TASK run on oxygen vacancy near the a-SiO₂/a-InGaZnO₄ interface, d_int = 0.1 Å (in a-SiO₂, from interface #2) (remark: one site in one model; shallow levels aren't counted; a nearby site is lower; a lower state of another sort isn't counted) finished: equilibrium charge state for EF = E_VBM of a-InGaZnO₄ = 2 e, q(EF = E_CBM), a-InGaZnO₄ = 0.00 e